Calculated properties

[DFT (r2SCAN)] ZrFe4B2 [P4_2/mnm]: CIE 1976 lightness = 79, a* coordinate in CIELAB color space = 0.00, CIE 1976 b* coordinate = 5, CIELAB chroma = 5
[DFT (r2SCAN)] TaNb2W2Mo4 [C2/m]: reflectance at a wavelength of 450 nm = 58 %, reflectance at a wavelength of 550 nm = 57 %, reflectance at a wavelength of 633 nm = 60 %, reflectance at a wavelength of 650 nm = 61 %
[DFT (r2SCAN)] La3Zn7Ga4 [C2/m]: number of 4s electrons per gallium atom in filled states = 1.3, occupied Ga 4s band center relative to the Fermi level = -6.38 eV, number of 4p electrons per gallium atom in filled states = 2.8, occupied Ga 4p band center relative to the Fermi level = -2.36 eV
[DFT (r2SCAN)] C14 Laves phase TmRe2: K_0 = 224 GPa
[DFT (r2SCAN)] Hf2CoSn2 [C2/m]: nearest-neighbour Co–Sn distance = 2.54 Å, nearest-neighbour Hf–Co distance = 2.67 Å
[DFT (r2SCAN)] V5Al2C3 [R-3m]: resistivity–mean free path product along the worst axis = 69.1 ×10⁻¹⁶ Ω m²
[DFT (r2SCAN)] LaNiAu [C2/m]: width of the photon-energy range with hyperbolic dispersion = 0.00 eV, mean imaginary dielectric constant ε₂ due to interband transitions at wavelengths of 800 to 2500 nm = 34
[r²SCAN+rVV10] C10H12BrNO3S [P2_1]: average Bader charge of C = 0.13 e, average Bader charge of H = 0.07 e, average Bader charge of O = -1.30 e, average Bader charge of N = -1.36 e, average Bader charge of S = 3.17 e, average Bader charge of Br = -0.04 e